{"compound": "the gas-phase reaction ZnMe2(PMe3) → ZnMe2 + PMe3", "method": "PBE0-D3(BJ)", "remark": "not checked against measurements", "bond dissociation enthalpy (BDE) at 298 K [kJ mol⁻¹]": 31.1, "reaction entropy at 298 K and 1 bar [J/(mol K)]": 121}
{"compound": "bare Cu(111) surface", "system": "reaction Hf(NO3)4 → HfN4O12* (with its ring open) at a full inhibitor layer of acetylacetone (enol) (bound by Hacac → C5H7O2* + ½ H2; 2.7 per nm²), less one molecule per cell,, 1.48 nm² cell", "method": "rev-vdW-DF2//r²SCAN+rVV10", "remark": "not checked against measurements", "ΔE_rxn (separated reactants → adsorbed products) [eV]": -2.59}
{"compound": "SiH3N(CH3)2 adsorbed on Ni-terminated δ-Ni2Si(100) (axes b < a < c) precovered with 1.3 iPr-amd per nm²", "system": "1.57 nm² cell, iPr-amd: N,N'-diisopropylacetamidinate", "method": "optB88-vdW//rev-vdW-DF2", "remark": "the same calculation in rev-vdW-DF2 missed its lab check on clean surfaces; the surface itself rearranges; the layer rearranges into a higher form than its reference, and a lower one may exist; an adsorbed state may be short-lived; it may split as it lands; the clean surface's cell may differ in width", "adsorption energy penalty vs. the clean surface (positive = weaker binding) [eV]": 0.46}
{"compound": "thermal ALD of Rh on Rh(111) from RhH(CO)4, then O2, then NH3", "system": "doses: 10 Pa for 2 s then 100 Pa for 10 s then 100 Pa for 10 s, with 5 s purges", "method": "a mean-field microkinetic model on rev-vdW-DF2 (worse than guessing on published processes)", "remark": "this model missed its lab check; the model has no sink for the precursor's carbon, so any that stays limits growth; the precursor may go on decomposing, so the real window may end far lower; the film may be impure", "T_low of the atomic layer deposition window, scanned from 50 to 400 °C [°C]": 50}
{"compound": "Si", "system": "aluminum–gold defect pair (Al_{Si}–Au_{Si}), charge +1, spin 1/2, about Cs symmetry, nucleus: Au with 3 Si at 2.42 to 2.45 Å and 1 Al at 2.56 Å, part of the defect, 2.42 Å from the atom with the most spin", "method": "PBEsol on HSE06 geometries", "remark": "transition-metal guests' couplings missed their lab check", "isotropic HFCC of gold-197 [MHz]": -12.4, "b(¹⁹⁷Au) (A∥ = A_iso + 2b) [MHz]": 11.8}
{"compound": "a-InGaZnO4 obtained at a quenching rate of 270 K ps⁻¹", "system": "O atom (bonded to 1 In, 2 Ga and 1 Zn; to 2 Ga and 1 Zn without the defect; 3.36 Å from the defect) at an O vacancy holding two H (charge 0; as two H on metals; the missing O was bonded to 2 In and 2 Zn; nearest metals Zn at 1.8 Å, Zn at 2.0 Å, In at 2.2 Å, Ga at 3.4 Å and Ga at 3.5 Å)", "method": "LAK on r²SCAN geometries", "remark": "such values missed their lab check; a learned potential made the glass; includes a lasting rearrangement of the glass", "¹⁷O QCC (C_Q) [MHz]": 3.10}
{"compound": "[CrOF5]⁻(aq)", "system": "octahedral, singlet", "method": "ωB97M-V/SMD//B3LYP-D4 with no outer waters", "E_HOMO [eV]": -12.196, "E_LUMO (possibly a diffuse state) [eV]": -3.706, "continuum-model energy of solvation [kJ mol⁻¹]": -219.4, "dipole moment relative to the centre of mass [D]": 4.62}
{"compound": "low quartz (O2Si)", "system": "aluminum–boron defect pair (Al_{Si}–B_{Si}), charge -1, spin 1/2, about C1 symmetry, nucleus: B with 4 O at 1.43 to 1.53 Å, part of the defect, 1.53 Å from the atom with the most spin", "method": "PBEsol on HSE06 geometries", "remark": "HSE06, which gave the structure, may spread the hole too far", "a_iso(¹¹B) [MHz]": -14.5, "axial part b of the boron-11 hyperfine tensor (where A∥ = a + 2b) [MHz]": 2.22, "¹¹B quadrupolar coupling constant CQ [MHz]": 0.62, "atomic spin population (Voronoi partitioning) [electrons]": -0.012}
{"compound": "gaseous AsF4", "system": "name: arsenic tetrafluoride", "method": "ωB97M-V//ωB97X-D3(BJ)", "weight of F-centered 2p orbitals in the relaxed anion's excess-electron orbital [%]": 54, "weight of As-centered 4s orbitals in the relaxed anion's excess-electron orbital [%]": 26, "weight of As-centered 4p orbitals in the relaxed anion's excess-electron orbital [%]": 17, "excess-electron orbital RMS radius (optimised anion) [angstrom]": 1.8}
{"compound": "amorphous oxide of In and Zn in the atomic ratio 1:3", "system": "In atom (with a share of the trapped electrons; neighbours O at 2.13, 2.15, 2.27 and 2.35 Å; nearest metal Zn at 2.70 Å; 6.16 Å from the defect) at interstitial H (charge -1; as a hydroxyl; nearest metals Zn at 2.4 Å, In at 2.5 Å, Zn at 2.6 Å, In at 2.6 Å and Zn at 2.8 Å)", "method": "HSE06 on r²SCAN geometries", "remark": "such values missed their lab check, which had only other elements; a learned potential made the glass; metals trap two of the electrons, and in HSE06 such forms are almost never as stable as charge +1; includes a lasting rearrangement of the glass", "¹¹⁵In NMR quadrupolar coupling parameter C_Q [MHz]": 189, "quadrupolar asymmetry": 0.73}
{"compound": "gaseous IrF3Cl", "system": "name: chlorotrifluoroiridium", "method": "ωB97M-V//ωB97X-D3(BJ)", "weight of Ir-centered 5d orbitals in the relaxed anion's excess-electron orbital [%]": 69, "weight of Cl-centered 3p orbitals in the relaxed anion's excess-electron orbital [%]": 19, "weight of F-centered 2p orbitals in the relaxed anion's excess-electron orbital [%]": 11, "excess-electron orbital RMS radius (optimised anion) [angstrom]": 1.6}
{"compound": "bare monoclinic HfO2(001)", "system": "ordered monolayer of the phosphonic acid C11H25O4P (R-PO(OH)2 → RPO3H* + H*, R = 11-hydroxyundecyl, H* on a surface anion), 3.79 molecules per nm², 1 per cell", "method": "rev-vdW-DF2", "remark": "this kind of calculation missed its lab check; such tilts were far too large; includes a rearrangement of the surface", "tilt angle of the tails relative to the surface normal [degrees]": 49}